Computed values

monoclinic Na2MnRh2S6 (C2/m) | DFT-r2SCAN | electrons per atom (filled shells, Mn 3d) 5.2 | band centre from the valence band top (filled shells, Mn 3d) -3.39 eV | electrons per atom (filled shells, Rh 4d) 7.8 | band centre from the valence band top (filled shells, Rh 4d) -2.34 eV | electrons per atom (filled shells, S 3p) 4.6 | band centre from the valence band top (filled shells, S 3p) -3.11 eV
orthorhombic GeV2O4F2 (Pnma) | r2SCAN+U | bulk modulus 117 GPa
orthorhombic NaCuPaS3 (Cmcm) | DFT-r2SCAN | electron density of states mass 7.9 m_e | effective density of conduction states at 300 K 5.5e+20 per cm³ | distance to the next conduction band of its spin 0.00 eV | hole mass 43 m_e | hole density of states mass 23 m_e | effective density of valence states at 300 K 2.8e+21 per cm³
cubic Ca4Ni (Pm-3m) | DFT-r2SCAN | colour CIELAB (L*) 85 | colour CIELAB (a*) -4 | colour CIELAB (b*) 2 | colour CIELAB (C*) 5